DFT results

With DFT-r2SCAN, we obtain for NbMo3Al4 (space group Pm) a density of states within about 0.2 eV of the Fermi level of 0.475 states/eV per atom.
Calculations on Ag4 Au1 (space group Immm) with AM05 yield a density of states within about 0.2 eV of the Fermi level of 0.235 states/eV per atom.
With LAK, we obtain for C3 Mo1 Si2 (space group Imm2) a density of states within about 0.2 eV of the Fermi level of 0.302 states/eV per atom.
With PBEsol+SOC, we obtain for Gd2MnFe2 (space group Immm) a density of states within about 0.2 eV of the Fermi level of 1.138 states/eV per atom, a largest spin moment on one atom of 6.864 μB and a largest orbital moment on one atom, in size of 0.022 μB.
Calculations on As1 La1 Ru2 Si1 (space group I4mm) (+1% biaxial (001) strain at constant perpendicular cell length) with HISS yield a density of states within about 0.2 eV of the Fermi level of 0.308 states/eV per atom, an energy relative to the unstrained cell of 4.548 meV/atom and a mean in-plane stress, positive in tension of 4.027 GPa.
With DFT-r2SCAN, we obtain for Au1 Ge1 La1 Y1 (space group Amm2) (in the LaYRhGe lattice) a density of states within about 0.2 eV of the Fermi level of 0.619 states/eV per atom, a mean Fermi velocity of 3.478 10⁵ m/s, a Drude plasma energy (mean over directions) of 3.150 eV and a resistivity times mean free path, ρλ (mean over directions) of 19.73 10⁻¹⁶ Ω m².
Calculations on Hf1 Se1 Te1 (space group P3m1) (+1.2% axial strain in the [11-20] direction) with optB88-vdW yield a density of states within about 0.2 eV of the Fermi level of 0.192 states/eV per atom.
Calculations on Ti2CuSn (space group P4/mmm) with DFT (LDA) yield a density of states within about 0.2 eV of the Fermi level of 1.014 states/eV per atom and a mean Fermi velocity of 2.946 10⁵ m/s.
With DFT (LDA), we obtain for Au1 Na1 Sn1 Zn2 (space group I4mm) (in the SrAuZn2Sn lattice) a density of states within about 0.2 eV of the Fermi level of 0.392 states/eV per atom.
Calculations on HfRuN2 (space group Pmma) with DFT-PBEsol yield a density of states within about 0.2 eV of the Fermi level of 0.511 states/eV per atom.
Calculations on NiAs-type NbS with HISS yield a density of states within about 0.2 eV of the Fermi level of 0.468 states/eV per atom and a mean Fermi velocity of 7.568 10⁵ m/s.
Calculations on Al2 Nb1 Ti1 (space group P4/mmm) with DFT-PBEsol yield a density of states within about 0.2 eV of the Fermi level of 0.633 states/eV per atom, a mean Fermi velocity of 4.596 10⁵ m/s, a shear modulus (Hill average) of 60.28 GPa, a Young's modulus (Hill average) of 158.0 GPa, an elastic constant C11 of 166.8 GPa and an elastic constant C12 of 139.5 GPa.
With r2SCAN+SOC, we obtain for Cd1 Cu1 O1 S1 (space group P4/nmm) (biaxially strained by +1.5% in the (100) plane) a density of states within about 0.2 eV of the Fermi level of 0.243 states/eV per atom, an energy relative to the unstrained cell of 2.093 meV/atom and a mean in-plane stress, positive in tension of 1.514 GPa.
Calculations on Cu1 Ir2 Y2 (space group Immm) with DFT (LDA) yield a density of states within about 0.2 eV of the Fermi level of 0.602 states/eV per atom.
Calculations on Cl5 Fr2 O1 W1 (space group I4mm) (biaxially strained by +3% in the (001) plane) with DFT-r2SCAN (remark: doubtful: the average over energy may be far from the value at the Fermi level itself, and can even change the other way) yield a density of states within about 0.2 eV of the Fermi level of 0.554 states/eV per atom.
Calculations on C2 Ta2 Ti1 (space group Immm) with r2SCAN+SOC yield a density of states within about 0.2 eV of the Fermi level of 0.414 states/eV per atom.
Calculations on N1 Ti1 V1 (space group P4/mmm) (in the TiTaN lattice) with DFT-HSE06 yield a density of states within about 0.2 eV of the Fermi level of 0.287 states/eV per atom and a mean Fermi velocity of 3.285 10⁵ m/s.
With DFT (LDA), we obtain for CaIn2Sn2 (space group P-3m1) a density of states within about 0.2 eV of the Fermi level of 0.275 states/eV per atom.
With DFT (LDA), we obtain for Mn3FeAl4 (space group P4/mmm) a density of states within about 0.2 eV of the Fermi level of 0.846 states/eV per atom, a spin polarisation near the Fermi level of -54.74 % and a largest spin moment on one atom of 1.910 μB.
With WC, we obtain for Al1 Nb1 Ru2 (space group Fm-3m) (-0.8% axial strain in the [001] direction) a density of states within about 0.2 eV of the Fermi level of 0.079 states/eV per atom.
With DFT (LDA), we obtain for ordered In0.5Al0.5P0.5Sb0.5 (space group P21/m) a density of states within about 0.2 eV of the Fermi level of 0.297 states/eV per atom.
With DFT-HSE06, we obtain for C3 W4 (space group Cmmm) a density of states within about 0.2 eV of the Fermi level of 0.280 states/eV per atom.
With PBEsol+SOC, we obtain for MgAgCu2 (space group P4/mmm) (on the lattice of MgRhCu2) a density of states within about 0.2 eV of the Fermi level of 0.295 states/eV per atom and a mean Fermi velocity of 9.910 10⁵ m/s.
Calculations on C1 Ga2 Hf4 N1 (space group P-3m1) (in the Ti4Ga2CN lattice) with LAK yield a density of states within about 0.2 eV of the Fermi level of 0.298 states/eV per atom.
Calculations on C5 Nb1 Si4 (space group P3m1) with r2SCAN+SOC yield a density of states within about 0.2 eV of the Fermi level of 0.312 states/eV per atom.
Calculations on Al2 Ru3 Ti1 (space group Cmmm) with DFT-HSE06 yield a density of states within about 0.2 eV of the Fermi level of 0.440 states/eV per atom.
With DFT-r2SCAN, we obtain for ScPdNi4 (space group F-43m) (+3% uniaxial strain along [110], other dimensions held) a density of states within about 0.2 eV of the Fermi level of 1.104 states/eV per atom, an energy relative to the unstrained cell of 9.917 meV/atom and a uniaxial stress, positive in tension of 7.976 GPa.
Calculations on IrCu2Al (space group P2/m) with DFT-r2SCAN yield a density of states within about 0.2 eV of the Fermi level of 0.347 states/eV per atom, a mean Fermi velocity of 6.416 10⁵ m/s, a Drude plasma energy (mean over directions) of 6.128 eV and a resistivity times mean free path, ρλ (mean over directions) of 10.29 10⁻¹⁶ Ω m².
Calculations on Ni3Co4Ge2 (space group P-3m1) with HISS yield a density of states within about 0.2 eV of the Fermi level of 0.221 states/eV per atom, a spin polarisation near the Fermi level of -12.46 % and a largest spin moment on one atom of 1.961 μB.
With BLYP, we obtain for Ba1 La1 Na2 (space group P4/mmm) (in the BaCa2La lattice) (remark: doubtful: it relaxed to a cell whose proportions differ from the given one's by over 8%) a density of states within about 0.2 eV of the Fermi level of 1.778 states/eV per atom and a mean Fermi velocity of 2.389 10⁵ m/s.
Calculations on As1 Ga3 N3 Sb1 (space group P3m1) with BLYP yield a density of states within about 0.2 eV of the Fermi level of 0.133 states/eV per atom.
With BEEF-vdW, we obtain for Mo1 Ni4 (space group R-3m) (remark: doubtful) a density of states within about 0.2 eV of the Fermi level of 1.634 states/eV per atom.